Within HSE06, a complex of substitutional In on the Hf site and substitutional Y on the Hf site in m-HfO2 (charge -1, spin 1/2, about C1 symmetry, nucleus: O with 4 Hf at 2.14 to 2.26 Å, 2.69 Å from the atom with the most spin) (remark: this charge is never the stable one) is found to have a PAW-sphere p spin population of the atom of 0.022 electrons.